{"compound": "monoclinic MgLiKO2", "space_group": "C2/m", "system": "neutral Li_{K} defect, pure-element reservoirs, 30-atom supercell", "method": "SCAN", "remark": "doubtful: it includes the strain energy of another functional's geometry", "defect formation energy [eV]": -0.1}
{"compound": "trigonal BiGaCsH", "space_group": "P3m1", "system": "neutral H_{i} defect, pure-element reservoirs, 36-atom supercell", "method": "DFT-r2SCAN", "remark": "doubtful", "defect formation energy [eV]": 0.8}
{"compound": "Hf3TiIr12", "space_group": "P4/mmm", "system": "neutral Ir vacancy (site 4 of 5), 32-atom cell, from the pure elements", "method": "DFT-PBEsol", "defect formation energy [eV]": 2.9}
{"compound": "rhombohedral Ni7Ti6", "space_group": "R-3m", "system": "neutral V_{Ti} defect (15-fold site), 52-atom simulation cell, Ti-rich chemical potentials", "method": "DFT-HSE06", "remark": "doubtful: it includes the strain energy of another functional's geometry", "defect formation energy [eV]": 2.9}